Computed values

Crystal  Case  Theory  Remark  Average reaction energy per adsorbate (uncoated surface and gas as reference, negative = favourable) [eV]
Cu(100) (clean surface)  ordered monolayer of the carboxylic acid C5H10O2 (R-COOH → RCOO* + ½ H2, R = butyl), 5.26 molecules per nm², 2 per cell  optB88-vdW on rev-vdW-DF2 geometries  not checked against measurements  -1.46